Simulation summary

Q: What does SCAN give for Ba2Ge2S3Se3 [C2/m]?
A: The density of states within about 0.2 eV of the Fermi level is 0.173 states/eV per atom.

Task: estimate the DFT-LDA result for CaAl2C2 [P2/m].
Answer: density of states within about 0.2 eV of the Fermi level 0.270 states/eV per atom

Q: What does GFN1-xTB (tight binding) give for SnSi3C2Ge2 [Cmm2]?
A: The density of states within about 0.2 eV of the Fermi level is 0.265 states/eV per atom.

Q: What does DFT-LDA give for TaMoCo4Ni2 [Amm2]?
A: The density of states within about 0.2 eV of the Fermi level is 0.868 states/eV per atom, the spin polarisation near the Fermi level is -21.56 % and the largest spin moment on one atom is 0.149 μB.

Q: What does PBE+U give for Mn3Co2O5 [R-3m]?
A: The density of states within about 0.2 eV of the Fermi level is 0.988 states/eV per atom, the spin polarisation near the Fermi level is -37.61 % and the largest spin moment on one atom is 4.536 μB.

Q: What does DFT (r2SCAN) give for TaAg [P4/nmm] (on the lattice of ZrAg)?
A: The density of states within about 0.2 eV of the Fermi level is 0.807 states/eV per atom and the mean Fermi velocity is 4.165 10⁵ m/s.

Task: estimate the DFT (PBEsol) result for Fe2SeTe [P-3m1] (remark: doubtful).
Answer: density of states within about 0.2 eV of the Fermi level 1.081 states/eV per atom

Q: What does DFT (PBEsol) give for simple cubic Sb (external pressure of 8 GPa) (remark: doubtful)?
A: The density of states within about 0.2 eV of the Fermi level is 0.426 states/eV per atom.

Task: estimate the WC result for HfAg3 [Pm-3m] (on the lattice of HfRh3).
Answer: density of states within about 0.2 eV of the Fermi level 1.121 states/eV per atom and mean Fermi velocity 3.134 10⁵ m/s

Task: estimate the DFT (r2SCAN) result for TaNbC2 [P4/mmm].
Answer: density of states within about 0.2 eV of the Fermi level 0.325 states/eV per atom and mean Fermi velocity 8.837 10⁵ m/s

Q: What does SCAN give for W2Mo [Fmmm] (-0.75% strain applied along the [010] axis)?
A: The density of states within about 0.2 eV of the Fermi level is 0.451 states/eV per atom and the mean Fermi velocity is 8.205 10⁵ m/s.

Task: estimate the BLYP result for BaAl4 [I4/mmm] (-1.5% uniaxial strain along [001]).
Answer: density of states within about 0.2 eV of the Fermi level 0.304 states/eV per atom, energy relative to the unstrained cell 1.448 meV/atom and uniaxial stress, positive in tension -1.156 GPa

Task: estimate the PW91 result for AgCuHg [Imma].
Answer: density of states within about 0.2 eV of the Fermi level 0.307 states/eV per atom

Q: What does DFT (r2SCAN) give for Nb2CSi [Pmmn] (external pressure of 3 GPa)?
A: The density of states within about 0.2 eV of the Fermi level is 0.495 states/eV per atom.

Task: estimate the DFT-LDA result for LaGe3 [Pm-3m].
Answer: density of states within about 0.2 eV of the Fermi level 0.585 states/eV per atom, shear modulus (Hill average) 47.58 GPa, Young's modulus (Hill average) 119.8 GPa, elastic constant C11 132.7 GPa, elastic constant C12 58.22 GPa and elastic constant C44 56.08 GPa

Q: What does rev-vdW-DF2 give for GeSc2SeTe3 [R3m]?
A: The density of states within about 0.2 eV of the Fermi level is 0.253 states/eV per atom.